At the r²SCAN ΔSCF on r²SCAN+rVV10 geometries level, a surface Al atom (bonded to 3 N, and to N of the adsorbate; level with the adsorbate-free surface's top heavy atom) beside intact adsorbed SiH3(NiPr2) on pristine AlN(10$\bar{1}$0) (surface concentration Γ = 1.08 nm⁻²) (remark: its lab check passed, but had no case like this; its calibration, in a metal, may not carry over; at best metastable, as a reacted form is lower) shows an Al 2p3/2 BE (vs. E$_{vac}$ of the adsorbate-free surface, one-point calibration to experiment) of 78.07 eV. At the r²SCAN ΔSCF on r²SCAN+rVV10 geometries level, a surface Al atom (bonded to 6 Al, and to N of the adsorbate; 0.6 Å above the adsorbate-free surface's top heavy atom; one of 2 alike) beside intact adsorbed Sn(NMe2)4 on bare (111)-oriented aluminum surface (surface concentration Γ = 0.91 nm⁻²) (remark: its lab check passed, but had no case like this; partly dissociated, with a bond stretched by over 18%; at best metastable, as a reacted form is lower) shows an E$_{B}$(Al 2p3/2) (E$_{F}$ = 0, calibrated to one experimental line) of 72.79 eV, an Al 2p3/2 core-level shift with respect to the substrate line of 0.14 eV, an initial-state component of the Al 2p3/2 binding energy shift with respect to the substrate line of 0.08 eV and a final-state term of ΔE$_{B}$(Al 2p3/2) relative to the substrate peak of 0.06 eV. At the HSE06 ΔSCF on r²SCAN+rVV10 geometries level, a surface Al atom (bonded to 3 O, and to O of the adsorbate; 0.3 Å above the adsorbate-free surface's top heavy atom) beside intact adsorbed COS on bare α-Al$_{2}$O$_{3}$ (0001) substrate (surface concentration Γ = 0.73 nm⁻²) (remark: its lab check passed, but had no case like this; its calibration, in a metal, may not carry over) shows an Al 2p3/2 BE (vs. E$_{vac}$ of the adsorbate-free surface, one-point calibration to experiment) of 78.85 eV.